DFT results

## BiMg₂N in R-3m, rhombohedral
r2SCAN+rVV10 results
shear modulus: 40 GPa
Young's modulus: 102 GPa